First-principles data

Within r²SCAN+D3(BJ)-ATM, C$_{16}$H$_{12}$N$_{8}$Te$_{2}$ (P-1) (remark: doubtful) is found to have an electron effective mass m* of 5.89 m_e.
C$_{5}$FeO$_{5}$ (C2/c) (at 2 GPa) was studied in SOGGA, where its electron effective mass m* equals 3.91 m_e.